Simulation summary

When monoclinic K2TaNbO6 in Pm, monoclinic is calculated with DFT-r2SCAN, the crystallographic density D_x is 5.79 g/cm^3, the energy relative to the most stable decomposition products is 2 meV/atom and the cohesive energy per atom is 6.16 eV/atom.

We ran DFT-r2SCAN on orthorhombic sodium tetrafluoroaluminate in Pnc2, orthorhombic and found that its crystallographic density D_x is 3.05 g/cm^3, its energy relative to the most stable decomposition products is 23 meV/atom and its cohesive energy per atom is 4.95 eV/atom.

We ran DFT-r2SCAN on monoclinic LiSr2Fe2N3 in C2/c, monoclinic and found that its crystallographic density D_x is 4.56 g/cm^3, its energy relative to the most stable decomposition products is -63 meV/atom and its cohesive energy per atom is 4.31 eV/atom.

When tetragonal CuGaGeS4 in I-4, tetragonal is calculated with DFT-r2SCAN, the crystallographic density D_x is 3.86 g/cm^3 and the energy relative to the most stable decomposition products is -4 meV/atom. Experiment gives CuGaGeS4 (tetragonal) a density of 3.83 g/cm³ (directly measured density).

When RbCaI3 in R3c is calculated with r2SCAN+rVV10, the crystallographic density D_x is 3.84 g/cm^3 and the cohesive energy per atom is 3.26 eV/atom.

When cubic Ru3Sn7 in Im-3m, cubic is calculated with DFT-r2SCAN, the crystallographic density D_x is 9.08 g/cm^3, the energy relative to the most stable decomposition products is -53 meV/atom, the cohesive energy per atom is 4.34 eV/atom and the N(E_F) is 0.42 per eV per atom.

When orthorhombic ZnHfS3 in Cmc2_1, orthorhombic is calculated with r2SCAN+rVV10, the crystallographic density D_x is 5.27 g/cm^3, the energy relative to the most stable decomposition products is 108 meV/atom and the cohesive energy per atom is 4.88 eV/atom.

When orthorhombic MgOsIr2 in Imm2, orthorhombic is calculated with DFT-r2SCAN, the crystallographic density D_x is 17.26 g/cm^3, the energy relative to the most stable decomposition products is 158 meV/atom, the cohesive energy per atom is 6.11 eV/atom and the N(E_F) is 0.63 per eV per atom.

We ran DFT-r2SCAN on hexagonal thorium disulfide in P-62m, hexagonal and found that its crystallographic density D_x is 7.30 g/cm^3, its energy relative to the most stable decomposition products is 25 meV/atom and its cohesive energy per atom is 6.24 eV/atom. Measurements on ThS2 (Pnma) find a density of 7.3 g/cm³ (pycnometry) and a cohesive energy of 6.15 eV per atom (heats of formation).

We ran r2SCAN+rVV10 on SrThTe4 in P21 and found that its crystallographic density D_x is 7.18 g/cm^3 and its cohesive energy per atom is 4.49 eV/atom.

We ran DFT-r2SCAN on monoclinic Be2Ga2O5 in P2_1, monoclinic and found that its crystallographic density D_x is 4.39 g/cm^3 and its cohesive energy per atom is 5.47 eV/atom.

When Na3Tb(BO3)2 in P212121 is calculated with DFT-r2SCAN, the crystallographic density D_x is 3.88 g/cm^3 and the energy relative to the most stable decomposition products is 8 meV/atom.